First-principles data

crystal & symmetry & functional & calculated widest gap near the Fermi level [eV] & calculated gap between filled and empty levels [eV] \\
\hline
monoclinic ScAl₇N₈ & Cm & PBE0 & 6.045 & 6.045 \\